Compound	Space group	System	observed	Method	Remark	Result
erbium on top of Cd2SeTe(001)	-	-	-	r2SCAN with HSE06 band edges	this method failed a lab check: a barrier's change between two contacts on one III–V crystal; this method failed a lab check: a barrier's change between two nitrides or other such compounds on Si or Ge; 4f levels left out	barrier height ΦBn -0.215 eV; barrier height ΦBp 1.31 eV
Im-3m sodium(110) covered by P4_2/mnm ruthenium dioxide (110)	-	-	-	r2SCAN+rVV10	-	work of separation (WoS) 2.07 J/m^2; shortest nearest-neighbor distance across the interface 2.17 angstrom; contact potential Vc 2.83 eV
P6_3/mmc Ti2AlC(0001) covered by R-3m diyttrium carbide (0001), coincidence cell 2	-	-	-	r2SCAN+rVV10	-	work of separation (WoS) 2.87 J/m^2; shortest nearest-neighbor distance across the interface 3.11 angstrom; contact potential Vc -0.880 eV
SiO2	P61	(10-10) surface	SiO2 (amorphous): ionisation energy 9.4 eV	r2SCAN meta-GGA	-	ionization energy 7.16 eV